compound  case  method  remark  result
gaseous [Cu(OtBu)]2  -  PBE0-D3(BJ)  -  magnitude of the dipole moment 3.99 D; E_HOMO -5.65 eV; calculated HOMO-LUMO energy gap 4.18 eV; ZPE 657.0 kJ/mol; standard molar entropy at 298 K 538 J/(mol K); harmonic frequency of the strongest IR band 1215 1/cm
gaseous OCHNCO  -  PBE0-D3(BJ)  -  μ_D 1.88 D; E_HOMO -8.69 eV; calculated HOMO–LUMO energy gap 6.97 eV; zero-point energy 86.1 kJ/mol; standard molar entropy at 298 K 294 J/(mol K)
gaseous TiCp(NH2)  name: amido(cyclopentadienyl)titanium  ωB97M-V without VV10//ωB97X-D3(BJ)  -  magnitude of the dipole moment 0.31 D
gaseous HfHCpCl2  -  ωB97X-D3(BJ)  -  permanent electric dipole moment (μ) 3.80 D
gaseous Sb(OH)3  name: trihydroxoantimony  ωB97M-V without VV10//ωB97X-D3(BJ)  -  magnitude of the dipole moment 1.73 D
gaseous LaF  name: lanthanum monofluoride  ωB97M-V without VV10//ωB97X-D3(BJ)  spin-contaminated  magnitude of the dipole moment 2.21 D
gaseous CH3OSiH2SiH3  -  ωB97X-D3(BJ)  -  permanent electric dipole moment (μ) 1.21 D
isolated system of one neutral sulfur atom and one neutral molybdenum atom  lowest state found, a positive value means Mo is the positive end of the dipole  scalar-relativistic r2SCAN  -  dipole moment function μ(R) at R = 1.1 Å 0.57 D; dipole moment function μ(R) at R = 1.2 Å -1.11 D; dipole moment function μ(R) at R = 1.3 Å -0.20 D; dipole moment function μ(R) at R = 1.4 Å -0.06 D; dipole moment function μ(R) at R = 1.5 Å 0.41 D; dipole moment function μ(R) at R = 1.6 Å 0.78 D